Q: What does LDA on r2SCAN+rVV10 geometries give for a free-standing (001) film of 6 cation layers cut from polar orthorhombic (Pca21) Hf0.5Zr0.5O2 (polar axis c, Hf and Zr in alternate planes, with 2 H2O taken up on each face and 1 × (H⁺ taken off on the positive face and H⁺ added on the negative face) per 26 Å² cell) (remark: not checked against measurements)?
A: The E_surf (mean of both faces, relative to the crystal and free H2O at 0 K) is -0.62 J/m^2, the energy measured from the monoclinic (P21/c) bulk and a reservoir of free H₂O at 0 K is -126.5 meV per cation and the energy of the uncleaved crystal above the bulk monoclinic phase (space group P21/c) is 43.9 meV per cation.

Q: What does ωB97M-V/SMD//B3LYP-D4 give for aqueous-phase oxidation by H₂O₂ of the Si-H bond in silicon modeled as a Si(SiH₃)F₂-H cluster (stepwise oxidation mechanism, 3 additional explicit waters, etchant concentration 1 mol/L) (remark: this method missed its lab check; probably too high, as this functional overestimates saddles with a long O-O bond)?
A: The Gibbs free energy of activation ΔG‡ at 25 °C for the greatest climb from the reactants or any previously reached minimum is 97.2 kJ/mol, the decadic logarithm of the Eyring–Polanyi rate per bond in s⁻¹ at 25 °C with etchant at 1 mol dm⁻³ is -4.2 and the decimal logarithm of the second-order Eyring rate coefficient per bond in dm³ mol⁻¹ s⁻¹ at 25 °C and infinite dilution is -4.2.

Task: estimate the PBE0-D3(BJ)/SMD//B3LYP-D4 result for the aqueous oxidation of the Ge-H bond of Ge(SiH3)2(OH)-H (a cluster model of SiGe) by H2O2 (3 further explicit waters, etchant at 1 mol/L, one-step oxidation) (remark: this method missed its lab check).
Answer: G(reactant complex) − G(separated reactants) at 25 °C 16.6 kJ/mol, ΔG‡ vs separated reactants (Ge–O and H–O formation, Ge–H and O–O cleavage, transfer of 3 H, 25 °C) 119.6 kJ/mol and relative Gibbs energy of the post-reaction complex (25 °C, separated reactants as zero) -362.1 kJ/mol

Q: What does PBE0-D3(BJ)//ωB97X-D3(BJ) give for the gas-phase dissociative electron attachment e⁻ + MoO2(NMe2)2 → MoO(NMe2)2 + O⁻ (remark: not checked against measurements)?
A: The E_th (thermochemical, 0 K) is 5.30 eV.